ScCo2Zn3 [Cmmm] was studied in DFT-r2SCAN, where its magnetic moment per atom equals 0.0 μ_B/atom.

Sr2NbO4 [Cmce] was studied in r2SCAN+rVV10, where its V/N equals 14 Å^3/atom.

YInS3 [R-3] was studied in DFT-HSE06, where its computed lowest direct bandgap equals 2.95 eV.

Y3GaC [Pm-3m] was studied in r2SCAN+rVV10, where its V/N equals 23 Å^3/atom.